DFT results

Formula	Space group	System	Method	Remark	⁶⁷Zn principal hyperfine coupling constant (smallest in magnitude) [MHz]	Intermediate-magnitude principal value of the ⁶⁷Zn hyperfine tensor [MHz]	Largest-magnitude principal value of the ⁶⁷Zn hyperfine tensor [MHz]
wurtzite zinc(II) oxide	P63mc	arsenic dopant on a zinc site, charge +2, spin 1/2, about C3v symmetry, nucleus: Zn with 4 O at 1.96 to 1.99 Å, 5.63 Å from the atom with the most spin, mean of 3 alike	hybrid DFT (HSE06)	this charge is never the stable one; the isotropic part lacks core polarization	0.67	0.68	0.86
IGZO	P2/m	zinc-on-gallium antisite, Ga and Zn ordered in rows, charge 0, spin 1/2, about Cs symmetry, nucleus: Zn with 4 O at 1.94 to 1.98 Å, part of the defect, 2.52 Å from the atom with the most spin	hybrid DFT (HSE06)	the isotropic part lacks core polarization	-15.8	-22.3	-22.8